Calculated properties

When ordered Ge₀.₇₅Si₀.₂₅ (Cmcm) is calculated with r2SCAN meta-GGA, the lattice constant a is 7.938 Å, the lattice constant b is 11.21 Å and the lattice constant c is 3.967 Å.
When a Sr-for-Mg substitution (SrMg) (4-fold site) in majindeite (Mg₂Mo₃O₈) (1 in 4) is calculated with DD-RSH-CAM+SOC (remark: doubtful: this method may have relaxed the cell to another structure than the given one), the theoretical widest gap near the Fermi level is 2.065 eV and the theoretical gap between filled and empty levels is 2.065 eV.
When a neutral O vacancy defect (VO) (next to 2 Ti) in CaIrO₈Ti₂ (Cmmm) (24-atom cell, from the pure elements) is calculated with DFT (PBEsol), the formation energy is 0.9 eV.
We ran HISS+SOC on the (112̄0) BaF₆Ti surface (R3̄m) (14.8 Å film) and found that its theoretical band gap is 7.8 eV.
When the (11-20) surface of HgAs2 (P-3m1) (7.4 Å film) is calculated with r2SCAN meta-GGA, the ionization potential is 4.7 eV.
We ran evGW@r2SCAN on CaO₈P₂Sr₂ (R3̄m) and found that its theoretical band gap is 9.2 eV.
When the (112̄0) CCrGaTa surface (P3̄m1) (6.0 Å film) is calculated with r2SCAN+rVV10, the magnetic moment is 0.5 μB/atom.
We ran HISS on a nanosheet of BiSbSnTe₄ and found that its theoretical widest gap near the Fermi level is 1.064 eV and its theoretical gap between filled and empty levels is 1.064 eV.
When a neutral O vacancy defect (VO) (site 2 of 3) in K₂NbO₆Ta (Imm2) (30-atom cell, from the pure elements) is calculated with DFT-LDA (remark: doubtful: it includes the strain energy of another functional's geometry), the formation energy is 6.3 eV.
When the neutral vacancy (VPo) in rhombohedral Po (32-atom cell) is calculated with DFT (PBEsol), the mean outward shift of the defect site's first shell of neighbours is 0.019 Å and the largest shift of a host atom is 0.046 Å.
We ran BEEF-vdW on Y5PtZn4 (P4/mmm) and found that its density of states within about 0.2 eV of the Fermi level is 0.880 states/eV per atom.
When undoped BaO3Ti (perovskite, P4mm) is measured, the band gap is 3.22 eV. When a S-for-O substitution (SO) (next to 1 Ti) in tetragonal perovskite BaO₃Ti (8.33% S) is calculated with GW (G₀W₀@r2SCAN), the theoretical widest gap near the Fermi level is 3.187 eV and the theoretical gap between filled and empty levels is 3.187 eV.
We ran PET-MAD-S 1.6 (machine-learned potential) on BeCN₂ (I4̄m2) and found that its formation energy is -0.6 eV/atom.
When Hf substituting for K in KNbO3 (Pm) (1 in 6) is calculated with DD-r2SCANH, the theoretical widest gap near the Fermi level is 3.829 eV and the theoretical gap between filled and empty levels is 0.000 eV.
We ran HSE06 hybrid DFT on a (100) surface slab of Ag₂BaGaGe (about 9 Å thick (on the ordered crystal's own axes)) and found that its density of states within about 0.2 eV of the Fermi level is 0.471 states/eV per atom.
We ran r2SCAN meta-GGA on Sc5GeTe4 (I4/m) and found that its lattice constant a is 9.248 Å, its lattice constant c is 5.787 Å, its density is 5.420 g/cm³, its mean distance to the nearest neighbour is 2.774 Å and its shortest distance between two atoms is 2.640 Å.
We ran MS-PBEl on a neutral Sr vacancy defect (VSr) in Rh₄Sb₃Sr₂Y (P4̄m2) (30-atom cell, from the pure elements) (remark: doubtful: it includes the strain energy of another functional's geometry) and found that its formation energy is 3.0 eV.
When the (001) HfMo₈Nb₂ surface (C2/m) (13.7 Å film) is calculated with r2SCAN meta-GGA, the surface energy is 3.2 J/m2.
When CoGa₂Ru (Fm3̄m) is calculated with PBEsol+DMFT, the largest lasting moment of a d shell in the paramagnet is 0.148 μB, the largest instantaneous moment of a d shell is 1.418 μB and the mass enhancement of the quasiparticles is 1.312.
When a neutral Cs vacancy defect (VCs) in AuBr₄Cl₂Cs₂Cu (I4/mmm) (30-atom cell) is calculated with DD-RSH-CAM, the theoretical gap between filled and empty levels is 0.000 eV and the largest spin moment on one atom is 0.801 μB.
When the (100) As₂BaCdSr surface (Cmc2₁) (4.5 Å film) is calculated with HSEsol, the electron affinity is 1.5 eV.
When CeHg (Pm3̄m) is calculated with DFT-LDA (remark: doubtful: it includes the strain energy of another functional's geometry), the formation energy is -0.3 eV/atom.
We ran HSE06 hybrid DFT on a P-for-C substitution (PC) in COTi₂ (I4₁/amd) (1 in 8) and found that its density of states within about 0.4 eV of the Fermi level is 0.275 states/eV per atom.
When a P-for-O substitution (PO) (site 2 of 3) in Ba₆FO₅ (C2/m) (1 in 15) is calculated with DFT (PBEsol), the substitution energy is 3.9 eV.